* Cl₄H₄LuN (space group No. 15): HSE06 computed Eg (direct) 6.30 eV, computed band gap with SOC 6.29 eV
* AgH₆IrRb₂ (space group No. 164): r2SCAN computed Eg (direct) 3.28 eV, computed band gap with SOC 3.05 eV